Calculated properties

Ge1 Si5 in Imm2 / DFT (r2SCAN) / volume 20 Å³ per atom